At the r2SCAN-D4/SMD//B3LYP-D4 level, aqueous Zn-S scission with HCl as the etching species (Zn(OH)(H2O)2-SH cluster for ZnS) (3 further explicit waters, etchant at 1 mol/L, its parts already together, a path on which the metal first binds the new group) (remark: this method missed its lab check; the change with temperature is unreliable; the metal has fewer neighbors than in many solids, so may react far more easily than its film; the metal may hold too few waters; ωB97M-V's barriers on metals are below measured ones) shows a decadic logarithm of the Eyring–Polanyi rate per bond in s⁻¹ at 80 °C with the pre-formed etchant complex at 1 mol dm⁻³ of 3.4.